## NiCuGa₆ (Cmmm, No. 65)
r²SCAN results
reflectivity (450 nm): 71 %
reflectivity (550 nm): 70 %
reflectivity (633 nm): 67 %
reflectivity (650 nm): 66 %

## Ti3SbS8 (R-3m)
r²SCAN+rVV10 results
L* value: 65
CIELAB red-green coordinate a*: 0.00
b*: 12
metric chroma C*ab: 12